Calculated properties

CaTi$_4$Se$_8$ (R$\bar{3}$m, #166) / r2SCAN / bulk modulus 35.4 GPa
BaAgF$_6$ (P$\bar{1}$, #2) / r2SCAN shifted to the HSE06 gap / refractive index (589 nm, 44° from c) 1.98 / n(589 nm) at 16° from the a axis 2.03 / refractive index (589 nm, 47° from c) 2.32
C$_8$H$_{11}$ClCuN$_2$O$_3$S (P$\bar{1}$, #2) / r2SCAN+rVV10 shifted to the HSE06 gap / refractive index at 589 nm nearly normal to the ac plane 1.59 / refractive index (589 nm, 22° from c) 1.77 / n(589 nm) at 16° from the a axis 1.79
Na$_3$WO$_3$N (Pmn2$_1$, #31) / r2SCAN / c-axis hole effective mass 5.5 m_e / hole effective mass along [100] 12 m_e / hole effective mass along the b axis 23 m_e